DFT results

compound; symmetry; system; functional; remark; result
NbMoS₂Se₂; P6̄m2, hexagonal; +3% (0001) biaxial strain, out-of-plane dimension fixed; DFT (LDA); -; density of states within about 0.2 eV of the Fermi level 0.511 states/eV per atom
In3NSb2; P3m1; -; DFT-PBE; -; density of states within about 0.2 eV of the Fermi level 0.237 states/eV per atom
B2 AgZn; -; biaxially strained by -2% in the (001) plane; DFT-PBE; -; "density of states within about 0.2 eV of the Fermi level 0.249 states/eV per atom; mean Fermi velocity 14.01 10⁵ m/s; mean in-plane stress, positive in tension -0.689 GPa"
Fe4CoPt3; I4/mmm; +2.4% biaxial strain in the (001) plane; DFT-PBE; -; "density of states within about 0.2 eV of the Fermi level 0.921 states/eV per atom; spin polarisation near the Fermi level -62.68 %; largest spin moment on one atom 2.905 μB; mean in-plane stress, positive in tension 4.296 GPa"
MnVTe4; P-6m2; -; rev-vdW-DF2; -; "density of states within about 0.2 eV of the Fermi level 0.664 states/eV per atom; spin polarisation near the Fermi level -47.61 %; largest spin moment on one atom 2.611 μB"
V4CN3; P3m1; at 4.5 GPa; optB88-vdW; -; density of states within about 0.2 eV of the Fermi level 0.712 states/eV per atom
alpha-NiS; P63/mmc; -1% biaxial strain in the (0001) plane; rSCAN; -; "density of states within about 0.2 eV of the Fermi level 0.614 states/eV per atom; mean Fermi velocity 3.471 10⁵ m/s; energy relative to the unstrained cell 2.250 meV/atom; mean in-plane stress, positive in tension -2.491 GPa"
beta-tin Ge; -; -; DFT-PBEsol; -; "density of states within about 0.2 eV of the Fermi level 0.389 states/eV per atom; mean Fermi velocity 13.58 10⁵ m/s"
SbScSeTe₂; R3m, rhombohedral; -; DFT (LDA); doubtful; density of states within about 0.2 eV of the Fermi level 0.021 states/eV per atom
ordered W₀.₅Mo₀.₅Co₃; P6̄m2, hexagonal; -; RPBE; -; "density of states within about 0.2 eV of the Fermi level 0.771 states/eV per atom; spin polarisation near the Fermi level -8.83 %; largest spin moment on one atom 0.356 μB"
B2 RuAl; Pm-3m; +1.6% uniaxial strain along [001], other dimensions held; r2SCAN+rVV10; -; "density of states within about 0.2 eV of the Fermi level 0.769 states/eV per atom; mean Fermi velocity 5.723 10⁵ m/s; energy relative to the unstrained cell 3.614 meV/atom; uniaxial stress, positive in tension 5.445 GPa"
Hf₅CN₄; R3̄m, rhombohedral; biaxially strained by -2.4% in the (0001) plane; DFT-PBEsol; -; "density of states within about 0.2 eV of the Fermi level 0.261 states/eV per atom; energy relative to the unstrained cell 21.83 meV/atom; mean in-plane stress, positive in tension -12.98 GPa"
Zr2InS3; P-3m1; -; DFT-PBE; -; density of states within about 0.2 eV of the Fermi level 0.493 states/eV per atom
SrBeTiPb₂; P4/nmm, tetragonal; biaxially strained by -1.5% in the (001) plane; DFT-PBE; doubtful; "density of states within about 0.2 eV of the Fermi level 1.060 states/eV per atom; largest spin moment on one atom 0.001 μB; energy relative to the unstrained cell 15.64 meV/atom; mean in-plane stress, positive in tension -0.575 GPa; spin polarisation near the Fermi level -20.46 %"
InGaNAs; P3m1, trigonal; under uniaxial strain of +1.2% in the [112̄0] direction; PW91; -; density of states within about 0.2 eV of the Fermi level 0.121 states/eV per atom
RuW₇; Im3̄m, cubic; under uniaxial strain of +0.8% in the [111] direction; DFT-PBE; -; density of states within about 0.2 eV of the Fermi level 0.680 states/eV per atom